Calculated properties

Within r2SCAN + SOC, electrons in CuAuSe4 (P21/m) (remark: The undoped crystal's own electrons and holes change the coefficient by 10 μV/K or more up to 10¹⁸ per cm³ at 300 K, up to 10¹⁹ at 600 K and up to 10²⁰ at 900 K, and the second set's often at heavier doping and lower temperature too. Those values hang on the gap, and on giving electrons and holes the same relaxation time. r2SCAN usually makes a gap too narrow. HSE06 gives these bands a gap of 0.52 eV) is found to have a (PF/τ)_max (300 K) of 5.3 ×10¹⁰ W/(m K² s), a (PF/τ)_max (600 K) of 16 ×10¹⁰ W/(m K² s) and a (PF/τ)_max (900 K) of 27 ×10¹⁰ W/(m K² s).
Holes in BaZnGe (P63/mmc) was studied in r2SCAN + SOC (remark: The undoped crystal's own electrons and holes change the coefficient by 10 μV/K or more up to 10²¹ per cm³ at 300 K, up to 10²¹ at 600 K and up to 10²¹ at 900 K, and the second set's often at heavier doping and lower temperature too. Those values, of which some even have their sign reversed, hang on the overlap, and on giving electrons and holes the same relaxation time. r2SCAN can close a real gap. HSE06 gives these bands no gap), where its (PF/τ)_max (300 K) equals 0.10 ×10¹⁰ W/(m K² s).
Holes in ZnMoN2 (P6_3mc) was studied in r2SCAN + SOC (remark: The undoped crystal's own electrons and holes change the coefficient by 10 μV/K or more up to 10¹⁹ per cm³ at 300 K, up to 10²⁰ at 600 K and up to 10²⁰ at 900 K, and the second set's often at heavier doping and lower temperature too. Those values, of which some even have their sign reversed, hang on the gap, and on giving electrons and holes the same relaxation time. r2SCAN usually makes a gap too narrow. HSE06 gives these bands a gap of 0.53 eV), where its (PF/τ)_max (900 K) equals 14 ×10¹⁰ W/(m K² s).
Holes in TaNiP2 (Pnma) was studied in r2SCAN + SOC (remark: The undoped crystal's own electrons and holes change the coefficient by 10 μV/K or more up to 10²¹ per cm³ at 300 K, up to 10²¹ at 600 K and up to 10²¹ at 900 K, and the second set's often at heavier doping and lower temperature too. Those values hang on the overlap, and on giving electrons and holes the same relaxation time. r2SCAN can close a real gap), where its (PF/τ)_max (300 K) equals 1.3 ×10¹⁰ W/(m K² s), its (PF/τ)_max (600 K) equals 0.98 ×10¹⁰ W/(m K² s) and its (PF/τ)_max (900 K) equals 0.76 ×10¹⁰ W/(m K² s).
Electrons in Ba(SCN)Cl (P21/m) was studied in r2SCAN + SOC, where its (PF/τ)_max (600 K) equals 22 ×10¹⁰ W/(m K² s) and its (PF/τ)_max (900 K) equals 28 ×10¹⁰ W/(m K² s).
Negative charge carriers (e⁻) in Al5C3N (P6_3/mmc) was studied in HSE06 + SOC, where its (PF/τ)_max (300 K) equals 8.9 ×10¹⁰ W/(m K² s), its (PF/τ)_max (600 K) equals 26 ×10¹⁰ W/(m K² s) and its (PF/τ)_max (900 K) equals 45 ×10¹⁰ W/(m K² s).
Within r2SCAN + SOC, holes in C4H2KN3O (P2_1/c) (remark: The holes are so heavy that they may hop rather than move in bands, which the calculation assumes) is found to have a (PF/τ)_max (300 K) of 2.9 ×10¹⁰ W/(m K² s), a (PF/τ)_max (600 K) of 1.8 ×10¹⁰ W/(m K² s) and a (PF/τ)_max (900 K) of 1.3 ×10¹⁰ W/(m K² s).
Within r2SCAN + SOC, holes in LiLaGe2 (Pnma) (remark: The undoped crystal's own electrons and holes change the coefficient by 10 μV/K or more up to 10²¹ per cm³ at 300 K, up to 10²¹ at 600 K and up to 10²¹ at 900 K, and the second set's often at heavier doping and lower temperature too. Those values, of which some even have their sign reversed, hang on the overlap, and on giving electrons and holes the same relaxation time. r2SCAN can close a real gap. HSE06 gives these bands no gap) is found to have a (PF/τ)_max (600 K) of 0.19 ×10¹⁰ W/(m K² s).
Within HSE06 + SOC, negative charge carriers (e⁻) in TiSnF6 (C2/c) (remark: The electrons are so heavy that they may hop rather than move in bands, which the calculation assumes) is found to have a (PF/τ)_max (900 K) of 4.8 ×10¹⁰ W/(m K² s).
Within HSE06 + SOC, holes in PbBi4Te7 (P-3m1) is found to have a (PF/τ)_max (300 K) of 13 ×10¹⁰ W/(m K² s).
Electrons in Y3CuGeS7 (P63) was studied in HSE06 + SOC, where its (PF/τ)_max (300 K) equals 18 ×10¹⁰ W/(m K² s).
Within r2SCAN + SOC, negative charge carriers (e⁻) in Cu2HgSnSe4 (Pmn2_1) (remark: The undoped crystal's own electrons and holes change the coefficient by 10 μV/K or more up to 10¹⁸ per cm³ at 300 K, up to 10¹⁹ at 600 K and up to 10¹⁹ at 900 K, and the second set's often at heavier doping and lower temperature too. Those values hang on the gap, and on giving electrons and holes the same relaxation time. r2SCAN can close a real gap) is found to have a maximum power factor per unit relaxation time (PF/τ) for Seebeck magnitudes ≥ 100 μV/K at 900 K of 14 ×10¹⁰ W/(m K² s).
Within HSE06 + SOC, holes in Rb2SnAs2 (Ibam) is found to have a (PF/τ)_max (300 K) of 6.3 ×10¹⁰ W/(m K² s), a (PF/τ)_max (600 K) of 14 ×10¹⁰ W/(m K² s) and a (PF/τ)_max (900 K) of 19 ×10¹⁰ W/(m K² s).
Within r2SCAN + SOC, negative charge carriers (e⁻) in Sb2TeSe2 (R-3m) (remark: The undoped crystal's own electrons and holes change the coefficient by 10 μV/K or more up to 10¹⁸ per cm³ at 600 K and up to 10¹⁹ at 900 K, and the second set's often at heavier doping and lower temperature too. Those values hang on the gap, and on giving electrons and holes the same relaxation time. r2SCAN usually makes a gap too narrow. HSE06 gives these bands a gap of 0.50 eV) is found to have a maximum power factor per unit relaxation time (PF/τ) for Seebeck magnitudes ≥ 100 μV/K at 600 K of 25 ×10¹⁰ W/(m K² s).
Negative charge carriers (e⁻) in IrP3O9 (P-1) was studied in r2SCAN + SOC, where its (PF/τ)_max (600 K) equals 7.9 ×10¹⁰ W/(m K² s) and its (PF/τ)_max (900 K) equals 7.6 ×10¹⁰ W/(m K² s).
Holes in NaBeSb (P6_3/mmc) was studied in HSE06 + SOC, where its maximum power factor per unit relaxation time (PF/τ) for Seebeck magnitudes ≥ 100 μV/K at 900 K equals 41 ×10¹⁰ W/(m K² s).
Negative charge carriers (e⁻) in Ba3SrTa2O9 (P6_3/mmc) was studied in r2SCAN + SOC, where its (PF/τ)_max (300 K) equals 16 ×10¹⁰ W/(m K² s), its (PF/τ)_max (600 K) equals 27 ×10¹⁰ W/(m K² s) and its (PF/τ)_max (900 K) equals 32 ×10¹⁰ W/(m K² s).
Within HSE06 + SOC, electrons in sulvanite Cu3VS4 (P-43m) is found to have a (PF/τ)_max (300 K) of 15 ×10¹⁰ W/(m K² s), a (PF/τ)_max (600 K) of 28 ×10¹⁰ W/(m K² s) and a (PF/τ)_max (900 K) of 34 ×10¹⁰ W/(m K² s).
Within r2SCAN + SOC, holes in Bi4Te3S3 (R3m) (remark: The undoped crystal's own electrons and holes change the coefficient by 10 μV/K or more up to 10¹⁹ per cm³ at 300 K, up to 10²⁰ at 600 K and up to 10²⁰ at 900 K, and the second set's often at heavier doping and lower temperature too. Those values, of which some even have their sign reversed, hang on the gap, and on giving electrons and holes the same relaxation time. r2SCAN usually makes a gap too narrow. HSE06 gives these bands a gap of 0.03 eV) is found to have a maximum power factor per unit relaxation time (PF/τ) for Seebeck magnitudes ≥ 100 μV/K at 600 K of 7.9 ×10¹⁰ W/(m K² s).
Within HSE06 + SOC, negative charge carriers (e⁻) in Bi4GeTe6S (P-3m1) is found to have a (PF/τ)_max (300 K) of 2.7 ×10¹⁰ W/(m K² s), a (PF/τ)_max (600 K) of 5.9 ×10¹⁰ W/(m K² s) and a (PF/τ)_max (900 K) of 13 ×10¹⁰ W/(m K² s).
Within HSE06 + SOC, negative charge carriers (e⁻) in Cs2CdFe(CN)6 (Fm-3m) is found to have a (PF/τ)_max (600 K) of 15 ×10¹⁰ W/(m K² s) and a (PF/τ)_max (900 K) of 31 ×10¹⁰ W/(m K² s).
Holes in Ba2NbN3 (C2/c) was studied in r2SCAN + SOC, where its (PF/τ)_max (300 K) equals 8.3 ×10¹⁰ W/(m K² s) and its (PF/τ)_max (600 K) equals 13 ×10¹⁰ W/(m K² s).
Electrons in In4Sb2S9 (P-3c1) was studied in r2SCAN + SOC (remark: The undoped crystal's own electrons and holes change the coefficient by 10 μV/K or more up to 10¹⁸ per cm³ at 900 K, and the second set's often at heavier doping and lower temperature too. Those values hang on the gap, and on giving electrons and holes the same relaxation time. r2SCAN usually makes a gap too narrow. HSE06 gives these bands a gap of 1.43 eV), where its (PF/τ)_max (300 K) equals 19 ×10¹⁰ W/(m K² s), its (PF/τ)_max (600 K) equals 38 ×10¹⁰ W/(m K² s) and its (PF/τ)_max (900 K) equals 50 ×10¹⁰ W/(m K² s).
Within r2SCAN + SOC, holes in Bi8Te9 (R-3m) (remark: The undoped crystal's own electrons and holes change the coefficient by 10 μV/K or more up to 10²⁰ per cm³ at 300 K, up to 10²⁰ at 600 K and up to 10²⁰ at 900 K, and the second set's often at heavier doping and lower temperature too. Those values, of which some even have their sign reversed, hang on the overlap, and on giving electrons and holes the same relaxation time. r2SCAN can close a real gap. HSE06 gives these bands no gap) is found to have a (PF/τ)_max (300 K) of 1.3 ×10¹⁰ W/(m K² s) and a (PF/τ)_max (600 K) of 2.5 ×10¹⁰ W/(m K² s).